compound; space group; system; method; remark; result
LaAu2; #191; r2SCAN-relaxed structure; PBEsol + Boltzmann transport with a constant relaxation time; "the same calculation in r2SCAN missed its lab check on Hall coefficients for a constant mean free path; the lattice has imaginary phonons at 295 K in one or more functionals"; "ordinary low-field Hall coefficient RH for B ∥ a at 295 K (negative for electrons) 0.136 ×10⁻¹⁰ m³/C; initial slope dρ_H/dB of the ordinary Hall resistivity at 295 K for B ∥ c (negative if electron-like) 0.478 ×10⁻¹⁰ m³/C; ordinary Hall coefficient R0 in the weak-field limit at 295 K, averaged over directions (negative for electron-like carriers) 0.250 ×10⁻¹⁰ m³/C"
sudburyite (PdSb); P63/mmc; r2SCAN structure; r2SCAN with spin–orbit coupling + Boltzmann transport with a constant relaxation time; the same calculation in r2SCAN missed its lab check on Hall coefficients for a constant mean free path; "ordinary low-field Hall coefficient RH for B ∥ a at 295 K (negative for electrons) 0.167 ×10⁻¹⁰ m³/C; initial slope dρ_H/dB of the ordinary Hall resistivity at 295 K for B ∥ c (negative if electron-like) -1.59 ×10⁻¹⁰ m³/C; ordinary Hall coefficient R0 in the weak-field limit at 295 K, averaged over directions (negative for electron-like carriers) -0.420 ×10⁻¹⁰ m³/C"
Heusler ScCu2Ga; -; r2SCAN-relaxed structure; r2SCAN + Boltzmann transport with a constant mean free path; this method missed its lab check; weak-field ordinary Hall coefficient at 295 K 2.57 ×10⁻¹⁰ m³/C
Zr2InN MAX phase; -; r2SCAN-relaxed structure; PBEsol + Boltzmann transport with a constant relaxation time; the same calculation in r2SCAN missed its lab check on Hall coefficients for a constant mean free path; "ordinary low-field Hall coefficient RH for B ∥ a at 295 K (negative for electrons) -8.71 ×10⁻¹⁰ m³/C; initial slope dρ_H/dB of the ordinary Hall resistivity at 295 K for B ∥ c (negative if electron-like) -6.60 ×10⁻¹⁰ m³/C; ordinary Hall coefficient R0 in the weak-field limit at 295 K, averaged over directions (negative for electron-like carriers) -8.01 ×10⁻¹⁰ m³/C"
L12 ScIr3; -; -; RPBE + Boltzmann transport with electron-phonon scattering; the same calculation in r2SCAN missed its lab check on Hall coefficients for a constant mean free path; "weak-field ordinary Hall coefficient at 295 K 1.47 ×10⁻¹⁰ m³/C; 295 K carrier Hall mobility (phonon scattering only) 6.4 cm2/V·s"
Bi4I; #12; r2SCAN-optimized geometry with lattice parameters b < c < a; r2SCAN with spin–orbit coupling + Boltzmann transport with a constant relaxation time; "the same calculation in r2SCAN missed its lab check on Hall coefficients for a constant mean free path; without dispersion, so weakly bound layers or chains may lie too far apart; the mean Hall coefficient's sign depends on the scattering that is assumed; so anisotropic that a polycrystal's value can lie far from the mean"; ordinary Hall coefficient R0 in the weak-field limit at 295 K, averaged over directions (negative for electron-like carriers) 18.3 ×10⁻¹⁰ m³/C
ZrIrSi; #62; after r2SCAN structural relaxation, unit cell with b < a < c; PBEsol + Boltzmann transport with a constant mean free path; "the same calculation in r2SCAN missed its lab check; the mean Hall coefficient's sign depends on the scattering that is assumed"; "ordinary low-field Hall coefficient RH for B ∥ a at 295 K (negative for electrons) -0.710 ×10⁻¹⁰ m³/C; ordinary RH at 295 K (H ∥ b, low-field limit, negative if electron-like) 1.74 ×10⁻¹⁰ m³/C; initial slope dρ_H/dB of the ordinary Hall resistivity at 295 K for B ∥ c (negative if electron-like) -0.843 ×10⁻¹⁰ m³/C; ordinary Hall coefficient R0 in the weak-field limit at 295 K, averaged over directions (negative for electron-like carriers) 0.063 ×10⁻¹⁰ m³/C"
C40 TaGe2; -; r2SCAN-relaxed structure; PBEsol + Boltzmann transport with a constant relaxation time; the same calculation in r2SCAN missed its lab check on Hall coefficients for a constant mean free path; "ordinary low-field Hall coefficient RH for B ∥ a at 295 K (negative for electrons) 1.57 ×10⁻¹⁰ m³/C; initial slope dρ_H/dB of the ordinary Hall resistivity at 295 K for B ∥ c (negative if electron-like) 0.114 ×10⁻¹⁰ m³/C; ordinary Hall coefficient R0 in the weak-field limit at 295 K, averaged over directions (negative for electron-like carriers) 1.08 ×10⁻¹⁰ m³/C"